Computed values

| compound | space group | functional | bulk modulus B [GPa] |
|---|---|---|---|
| YMgPd5As2 | #123 | r²SCAN | 129 |
| YO | P-3m1 | r²SCAN+rVV10 | 83 |
| Ca3Ni4P4 | #71 | r²SCAN | 109 |
| AuSn3P2 | #139 | r²SCAN | 81 |